First-principles data

compound  space group  method  remark  result
TiCo4Cu  F-43m  EAM (force field)  without LO-TO splitting  ω_max(Γ) 439 cm-1
MoCo4Ga3  P4/mmm  PET-OMat-S (machine-learned potential)  -  average volume per atom 12.2 Å³ per atom